Calculated properties

Formula & Symmetry & System & Method & Remark & Result \\
\hline
gas-phase conversion of GeCl₂(OCH₃)₂ to GeCl(OCH₃)₃ via protonolysis by CH₃OH with release of HCl & - & - & transition-state theory with Eckart tunneling on ωB97M-V//ωB97X-D3(BJ) & this method missed its lab check on rates & log₁₀ of the second-order rate constant (cm³ molecule⁻¹ s⁻¹) in the infinite-pressure limit at 100 °C -22.6; log₁₀ of the second-order rate constant (cm³ molecule⁻¹ s⁻¹) in the infinite-pressure limit at 200 °C -20.9; log₁₀ of the second-order rate constant (cm³ molecule⁻¹ s⁻¹) in the infinite-pressure limit at 300 °C -19.8; log₁₀ of the second-order rate constant (cm³ molecule⁻¹ s⁻¹) in the infinite-pressure limit at 400 °C -19.0 \\
Si2N2O & Cmc21 & Al on Si's site next to F on O's site, charge -1, spin 1/2, about C1 symmetry, nucleus: Si with 3 N at 1.75 to 1.78 Å and 1 F at 1.93 Å, with the most spin & r2SCAN on HSE06 geometries & this charge is never the stable one & spin density integrated over the atom's Voronoi cell 0.437 electrons \\
bare Ir(111) & - & band of the antisymmetric C-H stretch of CH3 bonded to Ir (2 modes per cell) at the reacting site before the step Me* + H* → CH4 (earlier: CH4 dissociates at a bond to H), 1.0 nm² cell & r2SCAN+rVV10 & such values missed their lab check in r2SCAN+rVV10 & intensity-weighted average harmonic wavenumber 3107 1/cm; fundamental frequency in the Morse oscillator model 2975 1/cm; ω_harm (D in place of H) 2303 1/cm \\
(La_Hf, V_O) defect pair at the 180° domain wall parallel to (100) in the polar orthorhombic Pca2₁ phase of HfO₂ & - & tetragonal mode flipped across the wall, polar layers aligned, charge state +1, fractional positions (0, 0, 0) and (-0.25, -0.25, 0.25) in the non-polar parent cell, O site of coordination 3, 1 defect per 51 Å² of wall & HSE06 on r2SCAN+rVV10 geometries & not checked against measurements; the wall slides freely from some places; the wall is held partway through a step, so it depends on the defects' spacing; uncorrected for its images' field, which can attract the wall & defect–domain-wall binding energy (positive = attractive) 1.182 eV \\
reactant complex of the gas-phase protolysis Sc(Me-amd)Cp2 + CH3OH → Sc(CH3O)Cp2 + HMe-amd & - & singlet; HMe-amd: N,N'-dimethylacetamidine, Me-amd: N,N'-dimethylacetamidinate & r2SCAN-D4//ωB97X-D3(BJ) & not checked against measurements & enthalpy relative to the separated reactants at 298 K -26.8 kJ/mol \\
ZrSe₂-supported SnSSe layer (S-Sn-Se upward) in AbC BaC registry & - & site letters run upward, cations lowercase and anions uppercase, layers constrained to equal in-plane lattice constants & optB86b-vdW & not checked against measurements; sensitive to the choice of valence shells & E − E(AbC AcB) 10.91 meV per unit cell; interlayer distance between facing atomic planes 3.015 Å \\
ferroelectric t-PbZr₀.₅Ti₀.₅O₃(001) (P4mm) between (001)-oriented iridium plates with no voltage across them & - & 17 cation planes thick, ending in PbO, ordered alloy, fcc Ir strained to fit the film, abrupt single-domain model & HSE06 band edges on the r2SCAN+rVV10 line-up & this method missed its lab check & Schottky barrier for electrons ΦBn (P away from the contact) 1.67 eV; Schottky barrier for electrons ΦBn (P toward the contact) 1.78 eV; EF − EV at the interface that the polarisation points away from 1.86 eV; hole Schottky barrier height with polarization pointing toward the interface 1.75 eV \\
amorphous InGaZnO_x (In/Ga/Zn molar ratio 1/4/1) & - & In atom (bonded to 6 O; 3.79 Å from the defect) at an O vacancy holding one H (charge +1; as H on metal; the missing O was bonded to 2 Ga; nearest metals Ga at 1.8 Å, Ga at 2.4 Å, Zn at 2.7 Å, Ga at 2.9 Å and Zn at 3.0 Å) & r²SCAN & such values missed their lab check, which had only other elements; a learned potential made the glass & nuclear quadrupole interaction constant C_Q(¹¹⁵In) 99 MHz; ηQ 0.67 \\
β-Si₃N₄(0001) functionalized with NH₂ at 6.0/nm² and NH at 6.0/nm² & - & band of the Si-N stretch of NH2 bonded to Si (mixed with the motion of the slab's own bonds; rock of NH2 bonded to Si; 7 modes per cell) at the reacting site after the step N-MoF5* + NH3 → N-MoF4(NH2)* + HF (earlier: MoF6 binds at N-H and loses F as HF; one surface proton had also moved), lateral cell size 1.5 nm² & GGA-PBEsol & not checked against measurements; the product may have lower forms; rough, from few k-points & infrared band strength per cell, summed over the two in-plane axes 790 km/mol \\
zircon-type HfSiO₄ & - & substitutional Y impurity at the Hf site adjacent to a substitutional B impurity at the Si site, charge -1, spin 1/2, about Cs symmetry, nucleus: O with 1 B at 1.48 Å, 1 Hf at 2.20 Å and 1 Y at 2.44 Å, with the most spin & HSE & - & ¹⁷O isotropic hyperfine coupling constant -38.2 MHz; anisotropic ¹⁷O hyperfine coupling constant b (A∥ = a + 2b) -77.8 MHz; spin density integrated over the atom's Voronoi cell 0.478 electrons; net s-electron spin within the atom's projector augmented-wave sphere 0.008 electrons; net p-electron spin within the atom's projector augmented-wave sphere 0.404 electrons \\
an adlayer of SiF on Si/Ti-terminated Ti5Si3(0001) & - & 1.44 nm² cell & rev-vdW-DF2 & a forced packing, past saturation; the program warned about an electronic state & work function at a coverage of 15.3 per nm² 6.85 eV; mean Bader partial charge summed over each adsorbate, at 15.3 adsorbates per square nanometer -0.20 e \\
diamond cubic Si & - & Sb at a substitutional site adjacent to As at a substitutional site, total magnetization (μB): 1 for q = +1, 0 for q = 0 & HSE & it has rearranged away from the named sites; the pair isn't bound at some charges & ΔQ (+1/0) 9.32 amu^½ Å; peak atomic displacement for the +1/0 charge-state pair 0.94 Å \\
AlH(CH₃)₂(ads) → AlH(CH₃)(ads) + CH₃(ads) on the Al-terminated (110) surface of Al₃Ta at a CH₃O precoverage of 8.6 nm⁻² & - & simulation cell of 1.4 nm² in the surface plane & harmonic transition-state theory on RPBE//rev-vdW-DF2 & the layer has a lower arrangement that the search missed; the surface itself rearranges; the layer rearranges into a higher form than its reference, and a lower one may exist; only an estimate, as no saddle converged & log10 of the unblocked reaction probability per gas-surface encounter at 300 °C (no blocking by the layer) -28.4 \\
the gas-phase dissociative electron attachment e⁻ + SnCl2(OEt) → SnCl(OEt)⁻ + Cl & - & - & CCSD(T)//ωB97X-D3(BJ) & not checked against measurements & thermodynamic threshold (T = 0 K) 0.67 eV \\
stibnite Sb₂S₃ & - & substitutional F impurity at the S site, 4c Wyckoff site, 3 Sb neighbors, mean distance 2.75 Å & r2SCAN+rVV10 & - & r_min(F–Sb), charge state q = +1 2.01 Å; off-centre displacement of the F atom at charge +1 0.55 Å; r_min(F–Sb), charge state q = -1 2.01 Å; off-centre displacement of the F atom at charge -1 1.08 Å \\
SiGe (F-43m) with V replacing 3.12% of the Si atoms (7.3×10²⁰ cm⁻³) & - & chemically ordered alloy, periodic neutral impurities, r2SCAN lattice of the undoped host, spin-orbit coupling neglected & LAK on r2SCAN geometries & not checked against measurements & total spin moment per impurity 2.66 μ_B; atom-resolved magnetic moment M(V) 2.17 μ_B; magnetic moment on the ligands of V -0.12 μ_B \\
amorphous InGaZnO_x (In/Ga/Zn molar ratio 3/2/1) & - & O atom (bonded to 2 In and 1 Ga; 2.65 Å from the defect) at an O vacancy holding two H (charge 0; as two H on metals; the missing O was bonded to 1 In and 2 Ga; nearest metals Ga at 2.1 Å, In at 2.1 Å, Ga at 2.4 Å, Ga at 3.2 Å and In at 3.7 Å) & HSE06 on r2SCAN geometries & such values missed their lab check; a learned potential made the glass & ¹⁷O NMR quadrupolar coupling parameter C_Q 5.84 MHz \\
Ru(0001) with 4.0×10¹⁴ O/cm² on its terrace & - & etch step *RuO3 + *O → RuO4(g) (the Ru is an adatom, and takes O from the terrace), lateral cell area of 1.01 nm² & r2SCAN+rVV10 & not checked against measurements; a lower path may exist; a structure isn't fully relaxed; other bonds change too; the saddle may be that of another motion & reaction barrier 0.82 eV; reverse activation energy from an intermediate 0.31 eV \\
bilayer of BiTeI (I-Bi-Te from the bottom) on BiTeI (Te-Bi-I from the bottom) in AbC AcB stacking & - & stacking notation starts at the bottom, capitals mark anions & r2SCAN+rVV10 & not checked against measurements & calculated bandgap 1.73 eV \\
thermal ALD of Rh on Rh(111) from Rh(MeCp)(chd), then O2 & - & doses: 10 Pa for 2 s then 100 Pa for 10 s, with 5 s purges, chd: 1,3-cyclohexadiene & a mean-field microkinetic model on rev-vdW-DF2 (worse than guessing on published processes) & this model missed its lab check; depends on steps whose barriers are unknown; the model has no sink for the precursor's carbon, so any that stays limits growth; no growth of Rh, with solid C favoured; that may be false, as this functional puts deposition too far uphill & net GPC (Rh, 100 °C) 0.00 atoms/nm² \\
gas-phase protolysis TaH2Cp2I + HI → TaHCp2I2 + H2 & - & - & ωB97M-V//ωB97X-D3(BJ) & this method missed its lab check on activation energies & ΔH‡(298 K) relative to separated reactants on the singlet surface 28.8 kJ/mol \\
HI_ads → H_ads + I_ads on Ni₂Al₃(101̄1), Al-terminated & - & - & RPBE//rev-vdW-DF2 & the saddle is mainly another motion than the bond's breaking & Ea from the adsorbed reactant 0.05 eV; ETS relative to the gas-phase reactant -0.01 eV \\
the reaction CH3OH* → CH3O* + H* on Si-terminated ZrSi2(021) (axes c < a < b) & - & - & rev-vdW-DF2 & not checked against measurements & energy of reaction with all species adsorbed separately -1.49 eV \\
indium zinc oxide (amorphous, 5 In per 1 Zn) & - & O atom (bonded to 4 In at 2.13 to 2.37 Å), quenched structure 7, no defects & LAK on r2SCAN geometries & such values missed their lab check; a learned potential made the glass & ¹⁷O NMR quadrupolar coupling parameter C_Q 1.82 MHz \\